DFT results

r2SCAN predicts that SrPd<sub>2</sub>Ga<sub>3</sub> (P6/mmm) has an atomic volume of 19 Å^3/atom.

In experiments on NaNbO3 (Pbcm), the bulk modulus is 157.5 GPa (298 K). r²SCAN+rVV10 predicts that ilmenite-type sodium metaniobate (R-3) has a B<sub>0</sub> of 92 GPa.

r2SCAN predicts that Bi<sub>2</sub>MoO<sub>6</sub> (Cmce) has an enthalpy of formation of -1.7 eV/atom.

RPA, on RPBE's structures predicts that the (010) surface of HoRuGe (Pnma) has a hydrogen adsorption energy in the random phase approximation of -0.76 eV.

r2SCAN predicts that TaMnGe (P-62m) (remark: the magnetic order is undecided) has a net spin moment of 0.3 μB per atom.

PBEsol predicts that ZnTi<sub>3</sub>N<sub>2</sub> (P6<sub>3</sub>/mmc) has a net spin moment of 0.0 μB per atom.

HSEsol gives Hg16CdBe15Te32 (I-4) an atomic volume of 28 Å^3/atom.

r²SCAN+rVV10 predicts that CsKS (P4/nmm) has a G-modulus of 8 GPa and an E of 21 GPa.

r²SCAN+rVV10 gives the V<sub>Te</sub><sup>0</sup> defect in Bi<sub>3</sub>InTe<sub>6</sub> (R3m) (Te-rich) a defect formation energy of 1.4 eV.

r2SCAN gives quartz-type aluminum orthoarsenate a smallest principal value of the conduction-band effective mass tensor of 0.49 m_0, a m*<sub>e</sub> along the heaviest axis of 0.52 m_0, an energy of the next band above the CBM at the same k-point, relative to the CBM of 1.67 eV, a closest approach in energy of the next band to the lowest conduction band in the vicinity of the CBM of 1.13 eV, a splitting between the spin-up and spin-down conduction band minima of 0.00 eV and an effective hole mass m<sub>h</sub>* along the direction of smallest mass of 4.69 m_0.

r2SCAN predicts that SrGe<sub>3</sub> (P6<sub>3</sub>/mmc) has a G-modulus of 16 GPa and an E of 41 GPa.

r2SCAN gives BiMg2N3 (C2/m) (no spin) an atomic volume of 12 Å^3/atom.